Computed values

single Cu adatom on Cu(111) with a 3:1 Cu:Pd mixed surface layer
functional: RPBE
remark: the same calculation in r2SCAN+rVV10 missed its lab check on metal adatoms; the added element's arrangement is assumed
E_ads (vs. isolated atom, negative = bound): -2.245 eV